DFT results

Formula & Case & Functional & Remark & ω_max(Γ) [cm^-1] & observed \\
\hline
zincblende aluminum phosphide & +3% biaxial strain in the (111) plane, other dimensions held & r²SCAN & without LO-TO splitting & 418 & unstrained AlP (zincblende, F-43m): zone-centre TO phonon 439.4 cm⁻¹ (single crystal) \\